Calculated properties

crystal & system & method & remark & result \\
\hline
hydroxylated α-cristobalite SiO$_{2}$(101) with 4.9 single silanols per nm² & reaction O-H* + O-AlCl2* → (O)2AlCl* + HCl (later ligand exchange; following O-H* + AlCl3 → O-AlCl2* + HCl; the grafted Al is bonded to one O and one OH of the surface), slab model with a 1.63 nm² lateral cell & transition-state theory on rev-vdW-DF2//r2SCAN+rVV10 & r2SCAN+rVV10 missed its lab check on barriers; a lower path may exist; the products lie above the transition state & log10 k (k in s⁻¹) at 100 °C -1.1; log10 k (k in s⁻¹) at 200 °C 2.0; log10 k (k in s⁻¹) at 300 °C 4.0; log10 k (k in s⁻¹) at 400 °C 5.4 \\
H-covered 4H-SiC(11$\bar{2}$0) & reaction SiH2(g) + H* → SiH3* (insertion in a surface bond) at a surface Si atom, slab model with a 1.07 nm² lateral cell & transition-state theory on RPBE//r2SCAN+rVV10 & not checked against measurements & log10 k$_{ads}$→TS (k in s⁻¹) at 1100 °C 12.4 \\
Si(100)-(2×1):Cl with one Cl on each dimer atom & etch step (*Ge)2SiCl2 + Cl(g) → (*Ge)SiCl3 + *Ge• (Cl• breaking the Si-Ge back bond, from the Si side; once the site has reacted with 1 Cl2; Ge in place of two of the site's Si neighbours), periodic surface cell, 1.18 nm² in area & transition-state theory on HSE06-D3(BJ)//r2SCAN+rVV10 with a CCSD(T) cluster correction & this method missed its lab check on barriers; includes the strain of a crowded layer; semilocal DFT tends to lower or remove radicals' barriers; the path was followed in a higher electronic state; the saddle may be that of another motion & log10 k$_{ads}$→TS (s⁻¹) at 25 °C, adsorbed state as reactant 11.0; log10 k$_{ads}$→TS (s⁻¹) at 250 °C, adsorbed state as reactant 11.5 \\
H-terminated Si(001)-(2×1) & reaction Ge2H6(g) + H* → GeH3* + GeH4(g) (exchange with a surface group; the molecule's Ge atom gives one of its own H atoms to the leaving group, and takes the surface's) at a surface Ge atom next to Si, slab model with a 2.36 nm² lateral cell & transition-state theory on HSE06-D3(BJ)//r2SCAN+rVV10 & not checked against measurements & log10 k$_{ads}$→TS (k in s⁻¹) at 800 °C 6.1; log10 k$_{ads}$→TS (k in s⁻¹) at 1000 °C 7.4 \\
β-Si3N4(0001) with 6.0 NH2 and 6.0 NH per nm² & reaction N-H* + Ru(EtCp)(dmpd) → N-Ru(EtCp)* + Hdmpd (first ligand exchange; dmpd = 2,4-dimethylpentadienyl), 1.50 nm² cell & transition-state theory on ωB97M-V//r2SCAN+rVV10 & r2SCAN+rVV10 missed its lab check on barriers; the products lie above the transition state & log10 k$_{ads}$→TS (k in s⁻¹) at 100 °C -14.2; log10 k$_{ads}$→TS (k in s⁻¹) at 200 °C -8.5; log10 k$_{ads}$→TS (k in s⁻¹) at 300 °C -4.8; log10 k$_{ads}$→TS (k in s⁻¹) at 400 °C -2.2 \\
otherwise clean AlAs(110) & reaction C2H5* → H* + C2H4(g) (β-hydride elimination; the group's β H atom goes to a surface As atom that is bonded to its site) at two bonded surface atoms (Al-C2H5 and bare As), 1.36 nm² cell & transition-state theory on r2SCAN+rVV10 & not checked against measurements; the products lie above the transition state & log10 k (k in s⁻¹) at 400 °C 3.5; log10 k (k in s⁻¹) at 550 °C 5.2; log10 k (k in s⁻¹) at 700 °C 6.4 \\
GaN(11$\bar{2}$0) clean surface & reaction Ge (adatom) + Ga (top layer) → Ge (top layer) + Ga (adatom) (an adatom's exchange into the top layer), slab model with a 1.14 nm² lateral cell & transition-state theory on HSE06-D3(BJ)//r2SCAN+rVV10 & not checked against measurements & log10 k (k in s⁻¹) at 700 °C 6.4; log10 k (k in s⁻¹) at 900 °C 7.5; log10 k (k in s⁻¹) at 1100 °C 8.3 \\
Ge(001)-(2×1), bare except at the reaction site & reaction H* + H* → H2(g) (recombinative desorption) at neighbouring atoms of two dimers in one row (Ge-H and Ge-H), slab model with a 2.56 nm² lateral cell & transition-state theory on rev-vdW-DF2//r2SCAN+rVV10 & r2SCAN+rVV10 missed its lab check on barriers & log10 k (k in s⁻¹) at 300 °C 3.0; log10 k (k in s⁻¹) at 400 °C 4.5; log10 k (k in s⁻¹) at 500 °C 5.7 \\